Computed values

Compound, Symmetry, System, Theory, "Near-Fermi-level density of states (DOS, window half-width ≈ 0.2 eV) [states/eV per atom]"
AsCu₃, Pm3̄m, P = 3 GPa, r2SCAN meta-GGA, 0.270